First-principles data

Boltzmann equation in r2SCAN run on Mg4CdSe5 in P3m1 finished: ratio of the best direction's lattice thermal conductivity to the worst's at 300 K by the Boltzmann equation in r2SCAN = 2.62, lattice thermal conductivity in its worst direction at 300 K by the Boltzmann equation in r2SCAN = 4.17 W/(m K), mean width of the phonons, as a share of their frequency, at 300 K by the Boltzmann equation in r2SCAN = 1.08 %, mean lattice thermal conductivity in r2SCAN at 300 K = 8.7 W/(m K)
r2SCAN meta-GGA run on Tc2Ge in I4/mmm, #139 finished: magnetic moment = 0.00 μB per atom
a calculation of effective masses (r2SCAN on HSE06+D3's structure, without spin-orbit coupling) run on In2Se5 in C2/c, #15 finished: density-of-states mass of the electrons = 0.51 mₑ, density-of-states mass of the holes = 2.18 mₑ, mean hole mass = 1.99 mₑ, electrons' least distance to the next band, among the states near their edge = 0.00 eV, electron mass in the lightest direction = 0.23 mₑ, electron mass in the heaviest direction = 0.98 mₑ
r2SCAN+rVV10 run on (010)-oriented SnSiO3 surface in P2/c, #13 finished: ionization energy = 6.07 eV
GGA-PBEsol run on Ta4W in I4/m, (110) surface finished: surface energy = 2.91 J/m²
r2SCAN meta-GGA run on RbCo3O6 in C2/m finished: volume = 13.5 Å³ per atom
r2SCAN+U run on GaV3O9 in C2/c, #15 finished: magnetic moment = 0.00 μB per atom
r2SCAN meta-GGA run on zinc indium telluride (ZnIn2Te4) in I-4, #82 finished: volume = 34.3 Å³ per atom
isotropic Eliashberg theory in PBEsol run on TiCu5 in F-43m, #216 finished: superconducting temperature by isotropic Eliashberg theory = 7.5 K
r2SCAN meta-GGA run on YCo6P4 in P-6m2, #187 finished: largest atomic moment = 0.78 μB, magnetisation = 0.00 T, size of the spin polarisation at Fermi level = 0.00 %, lead of parallel spins over the best other order = -11 meV per magnetic atom
r2SCAN meta-GGA run on CaMnSe2 in R-3m, #166 finished: formation energy = -1.57 eV per atom
r2SCAN+rVV10 run on (104)-oriented Ta5W3 surface in P4/mmm, #123 finished: surface energy = 3.26 J/m²
r2SCAN+rVV10 run on LaBiS3 in P21/m, #11 finished: density = 5.68 g/cm³, energy above competing phases = 45 meV/atom, cohesive energy = 4.66 eV/atom
r2SCAN meta-GGA run on orthorhombic disilver chromate finished: shear modulus = 11 GPa, Young's modulus = 31 GPa
r2SCAN+rVV10 run on SrCaMgP2 in Cmc21, #36 finished: density = 2.89 g/cm³, energy above competing phases = -21 meV/atom, cohesive energy = 3.90 eV/atom
r2SCAN meta-GGA run on C40 TaSi2 in P6422, (10-12) surface finished: surface energy = 2.27 J/m²